DFT results

compound & symmetry & method & result \\
\hline
LiGe2MoO6 & C2/c, #15 & r²SCAN+U & absolute value of eQV_zz/h at the germanium nucleus 37.6 MHz; highest nuclear quadrupole resonance frequency of germanium 6.25 MHz; EFG tensor eigenvalue Vzz for Mo -2.32 ×10²¹ V/m²; asymmetry parameter η of the Mo EFG tensor 0.79; absolute value of eQV_zz/h at the molybdenum nucleus 1.23 MHz; highest nuclear quadrupole resonance frequency of molybdenum 0.338 MHz \\
RbZn2(BO3)Cl2 & R32, #155 & r2SCAN & absolute value of eQV_zz/h at the chlorine nucleus 19.1 MHz; highest nuclear quadrupole resonance frequency of chlorine 9.56 MHz \\
SrCuZnF6 & C2 & r²SCAN+U & absolute value of eQV_zz/h at the copper nucleus 157 MHz; highest nuclear quadrupole resonance frequency of copper 78.6 MHz; EFG tensor eigenvalue Vzz for Zn -1.66 ×10²¹ V/m²; asymmetry parameter η of the Zn EFG tensor 0.74; absolute value of eQV_zz/h at the zinc nucleus 4.90 MHz; highest nuclear quadrupole resonance frequency of zinc 1.35 MHz \\
BaIr3Ge2 & P6/mmm, #191 & r2SCAN & absolute value of eQV_zz/h at the germanium nucleus 29.7 MHz; highest nuclear quadrupole resonance frequency of germanium 4.95 MHz \\
C10H8ClN3O2Zn & P-1, #2 & r²SCAN+rVV10 & absolute value of eQV_zz/h at the chlorine nucleus 20.2 MHz; highest nuclear quadrupole resonance frequency of chlorine 10.1 MHz \\
CeRuAsO & P4/nmm, #129 & r2SCAN & absolute value of eQV_zz/h at the arsenic nucleus 33.1 MHz; highest nuclear quadrupole resonance frequency of arsenic 16.6 MHz; EFG tensor eigenvalue Vzz for O 0.04 ×10²¹ V/m²; asymmetry parameter η of the O EFG tensor 0.00; absolute value of eQV_zz/h at the oxygen nucleus 0.026 MHz; highest nuclear quadrupole resonance frequency of oxygen 0.008 MHz \\
KSr2SbBr8 & P2/m & r²SCAN+rVV10 & absolute value of eQV_zz/h at the strontium nucleus 15.8 MHz; highest nuclear quadrupole resonance frequency of strontium 2.43 MHz; EFG tensor eigenvalue Vzz for Sb 6.34 ×10²¹ V/m²; asymmetry parameter η of the Sb EFG tensor 0.11; absolute value of eQV_zz/h at the antimony nucleus 83.2 MHz; highest nuclear quadrupole resonance frequency of antimony 24.9 MHz \\
Tl4RhSbCl12 & P4/mmm, #123 & r²SCAN+rVV10 & absolute value of eQV_zz/h at the antimony nucleus 42.1 MHz; highest nuclear quadrupole resonance frequency of antimony 12.6 MHz \\